First-principles data

amorphous oxide with a metal composition of In:Ga:Zn = 2:1:3, Zn atom (bonded to 3 O; to 4 O without the defect; 1.68 Å from the defect) at an O vacancy (charge 0; the missing O was bonded to 1 In, 1 Ga and 1 Zn; nearest metals Ga at 1.7 Å, Zn at 1.7 Å, In at 2.2 Å, In at 3.0 Å and Zn at 3.3 Å) | LAK on r2SCAN geometries (remark: such values missed their lab check; a learned potential made the glass) | C_Q(⁶⁷Zn): -10.6 MHz
excess Zn atom in borophosphosilicate glass with B/Si = 3/14 and P/Si = 2/14, q = 0, cell-to-cell mean | HSE06 on r2SCAN geometries (remark: not checked against measurements; the glass is a bond-switching model) | migration barrier over 10 Å from the lowest-energy site: 2.15 eV
gaseous Mo(CO)(CNMe), name: carbonyl(methyl isocyanide)molybdenum | binary-encounter-Bethe (BEB) theory on G0W0 levels//ωB97X-D3(BJ) (remark: not checked against measurements; a ground state's spin is unsure) | total cross section for ionization by electron impact at 50 eV: 18.1 Å² | total cross section for ionization by electron impact at 70 eV: 18.7 Å² | total cross section for ionization by electron impact at 100 eV: 18.1 Å² | total cross section for ionization by electron impact at 200 eV: 14.3 Å² | total cross section for ionization by electron impact at 500 eV: 8.42 Å² | total cross section for ionization by electron impact at 1000 eV: 5.11 Å²
amorphous In-Zn-O with In:Zn = 1:2, O atom (bonded to 4 Zn; 3.27 Å from the defect) at interstitial H (charge -1; as a hydroxyl; nearest metals Zn at 2.4 Å, Zn at 2.5 Å, Zn at 2.5 Å, Zn at 2.5 Å and In at 3.1 Å) | HSE06 on r2SCAN geometries (remark: such values missed their lab check; a learned potential made the glass; it may ionize in a larger cell; metals trap two of the electrons, and in HSE06 such forms are almost never as stable as charge +1; includes a lasting rearrangement of the glass) | ¹⁷O quadrupole coupling constant (C_Q): -2.19 MHz
corundum (aluminum(III) oxide), lithium incorporated on the aluminum sublattice, charge -1, spin 1/2, about C1 symmetry, nucleus: O with 4 Al at 1.87 to 2.01 Å, 2.49 Å from the atom with the most spin | hybrid DFT (HSE06) | smallest-magnitude principal value of the ¹⁷O hyperfine tensor: 2.75 MHz | ¹⁷O principal hyperfine coupling constant (middle by magnitude): 2.84 MHz | largest-magnitude principal value of the ¹⁷O hyperfine tensor: -56.7 MHz | core-polarization contribution to the ¹⁷O isotropic hyperfine coupling constant: 16.4 MHz
(10-10) surface of GaN with one NH2 group bound to each outermost gallium atom and one hydrogen atom to each outermost nitrogen atom, C atom (in C2H3O2, which has no bond to the surface; bonded to 2 O and C) of reacted acetic acid (split into C2H3O2 (with no bond to the surface) and H (on N)), surface concentration Γ = 1.01 nm⁻² | r2SCAN ΔSCF on r2SCAN+rVV10 geometries (remark: its lab check passed, but had no case like this; other products may be lower) | E_B(C 1s) (adsorbate-free surface E_vac = 0, calibrated to one experimental line): 292.06 eV
wurtzite AlN (P63mc), Ni on Al's site, charge -2, spin 1/2, about Cs symmetry, nucleus: Al with 4 N at 1.88 to 1.89 Å, 5.06 Å from the atom with the most spin | hybrid DFT (HSE06) (remark: the isotropic part lacks core polarization) | a_iso(²⁷Al): 3.49 MHz | ²⁷Al anisotropic hyperfine constant b (A∥ = a + 2b): 0.43 MHz
AlTa2C (P6_3/mmc, hexagonal), lanthanum incorporated on the tantalum sublattice | DFT (r2SCAN) | La magnetic moment: 0 μ_B | relaxation volume: 17.2 Å^3 | d_min(La-C): 2.49 Å | d_min(La-Al): 2.92 Å | d_min(La-Ta): 3.16 Å
Si-doped MgZnO2 (Pmc2₁), 6.25% Si_Mg, 1.3×10²¹ cm⁻³, neutral dopants arranged periodically in an ordered alloy, fixed undoped r2SCAN cell, without spin-orbit interaction | DFT (r2SCAN) (remark: the same calculation in HSE06 missed its lab check) | electron optical effective mass along a from the rigid bands of the pristine host at equal carrier density: 0.591 mₑ | optical (conductivity) effective mass of electrons in the b direction (undoped host, RBA, same carrier density): 0.612 mₑ | optical effective mass along the c axis (undoped host, rigid bands, same electron concentration): 0.599 mₑ
Ge dangling bond backed by two Si and one Ge near the interface of SiO2 on relaxed Si0.5Ge0.5(001), 1.4 Å into the Si0.5Ge0.5 from interface 1, total charge 0, reaction: Ge-F + H2O → Ge-OH + HF | r2SCAN + transition-state theory with a kT/h prefactor (remark: one path at one site in one model; not checked against measurements) | log10(k_forward [s⁻¹]), ZPE included, at 125 °C: 0.2 | log10(k_forward [s⁻¹]), ZPE included, at 400 °C: 5.7 | log10(k_reverse [s⁻¹]) at 125 °C, incl. ZPE: 2.4 | log10(k_reverse [s⁻¹]) at 400 °C, incl. ZPE: 6.9
the gas-phase oxidative addition Co(CH2CHCH2)(CO)2 + CH3OH → CoH(CH2CHCH2)(CH3O)(CO)2 | CCSD(T)//ωB97X-D3(BJ) (remark: the same calculation in ωB97M-V missed its lab check on activation energies; a large T1 diagnostic; its basis overbinds saddles with such heavy atoms, so the barrier is probably too low) | activation enthalpy at 298 K relative to the separated reactants on the singlet surface: 106.9 kJ/mol
a shorted capacitor of wurtzite Al0.67Sc0.33N (0001) between Mo(110) electrodes, 8 cation planes thick, ordered alloy with zigzag chains of the rarer cation, bcc Mo strained to fit the film, single domain, with In in place of all the outermost cations at its top interface, polarized away from the top interface | LDA on r2SCAN+rVV10 geometries (remark: the same calculation in HSE06 missed its lab check; an interface reacted) | n-type SBH (polarization away from the interface): 1.15 eV | Φ_n (P pointing toward the interface): 1.04 eV | hole SBH at the interface on the tail side of the polarization vector: 1.51 eV | p-type SBH (polarization into the interface): 1.62 eV